Computed values

PBEsol+SOC predicts that PtMn in #123 (+1.5% biaxial strain in the (110) plane) has a magnetic moment per atom of 0.00 μB per atom.